First-principles data

formula & symmetry & functional & enthalpy of formation [eV atom⁻¹] \\
\hline
In1 O6 Sc3 & Ibca, orthorhombic & DFT (r2SCAN) & -3.33 \\